Calculated properties

- trigonal palladium indium telluride (PdIn$_{2}$Te$_{3}$) (P-3m1): r2SCAN meta-GGA calculated density 7.41 g/cm3, cohesive energy per atom 2.97 eV atom⁻¹, N(E$_{F}$) 0.562 per eV per atom